antipolar o-ZrO2 (Pbca) with 6.25% of cation sites occupied by Al and 6.25% by Ta, epitaxially strained to the (001) plane of the polar phase at +2% biaxial strain, in its own lowest-energy orientation, single Zr28Al2Ta2O64 SQS / HSE06 on r2SCAN+rVV10 geometries (remark: not checked against measurements) / relative energy ΔE (vs. monoclinic film) 119.6 meV per formula unit
HfO2 in the tetragonal P42/nmc structure with Al replacing 12.5% of the cations, charge-balanced by vacancies on 3.12% of the O sites, epitaxially strained to the (111) plane of the polar phase at +2% biaxial strain, in its own lowest-energy orientation, single Hf28Al4O62 SQS / LDA (remark: the same calculation in r2SCAN+rVV10 missed its lab check; the monoclinic phase is strongly distorted; the tetragonal cell is distorted, and is tetragonal only on average) / relative energy ΔE (vs. monoclinic film) -75.6 meV per formula unit
Hf0.5Zr0.5O2 in the tetragonal P42/nmc structure with Ga replacing 12.5% of the cations, charge-balanced by vacancies on 3.12% of the O sites, epitaxially strained to the (111) plane of the polar phase at -2% biaxial strain, in its own lowest-energy orientation, single Hf14Zr14Ga4O62 SQS / r2SCAN+rVV10 (remark: this method missed its lab check; the monoclinic phase is strongly distorted; the tetragonal cell is distorted, and is tetragonal only on average) / relative energy ΔE (vs. monoclinic film) -37.9 meV per formula unit